First-principles data

non-crystalline In-Zn oxide of metal composition In:Zn = 1:2, Zn atom (bonded to 4 O; 3.21 Å from the defect) at an O vacancy (charge +2; the missing O was bonded to 3 Zn; nearest metals Zn at 2.1 Å, Zn at 2.2 Å, Zn at 2.8 Å, Zn at 2.8 Å and Zn at 3.2 Å)
functional: r²SCAN
remark: such values missed their lab check; a learned potential made the glass
quadrupole coupling C_Q of ⁶⁷Zn: 25.4 MHz
field-gradient asymmetry η: 0.84

non-crystalline Ga-Zn oxide of metal composition Ga:Zn = 1:5, Zn atom (bonded to 4 O; 2.45 Å from the defect) at interstitial H (charge +1; as a hydroxyl; nearest metals Zn at 2.4 Å, Zn at 2.5 Å, Zn at 2.5 Å, Zn at 2.6 Å and Zn at 2.8 Å)
functional: HSE06 on r²SCAN geometries
remark: such values missed their lab check; a learned potential made the glass; includes a lasting rearrangement of the glass
quadrupole coupling C_Q of ⁶⁷Zn: -17.8 MHz

non-crystalline Ga-Zn oxide of metal composition Ga:Zn = 1:2, Zn atom (bonded to 4 O; 3.89 Å from the defect) at interstitial H (charge +1; as a hydroxyl; nearest metals Zn at 2.4 Å, Zn at 2.5 Å, Ga at 2.6 Å, Zn at 2.7 Å and Ga at 3.4 Å)
functional: LAK on r²SCAN geometries
remark: such values missed their lab check; a learned potential made the glass; includes a lasting rearrangement of the glass
quadrupole coupling C_Q of ⁶⁷Zn: -18.6 MHz

amorphous Ga-Zn oxide (Ga:Zn = 1:1), Zn atom (bonded to 4 O; 3.53 Å from the defect) (the lower in coupling of 2 such) at an O vacancy holding one H (charge -1; as H on metal; the missing O was bonded to 2 Ga and 1 Zn; nearest metals Ga at 1.7 Å, Ga at 2.0 Å, Zn at 2.2 Å, Ga at 3.6 Å and Ga at 3.6 Å)
functional: HSE06 on r²SCAN geometries
remark: such values missed their lab check; a learned potential made the glass; metals trap two of the electrons
quadrupole coupling C_Q of ⁶⁷Zn: 10.0 MHz

amorphous In-Ga-Zn oxide (In:Ga:Zn = 1:3:6), Zn atom (bonded to 4 O; 3.94 Å from the defect) at an O vacancy (charge 0; the missing O was bonded to 1 Ga and 2 Zn; nearest metals Zn at 1.3 Å, Ga at 1.6 Å, Ga at 2.8 Å, Zn at 2.9 Å and Zn at 3.4 Å)
functional: LAK on r²SCAN geometries
remark: such values missed their lab check; a learned potential made the glass
quadrupole coupling C_Q of ⁶⁷Zn: -23.8 MHz

non-crystalline In-Zn oxide of metal composition In:Zn = 1:5, Zn atom (bonded to 4 O at 1.92 to 1.98 Å), quenched structure 4, no defects
functional: LAK on r²SCAN geometries
remark: such values missed their lab check; a learned potential made the glass; the sign means little, as η is near 1
quadrupole coupling C_Q of ⁶⁷Zn: 20.9 MHz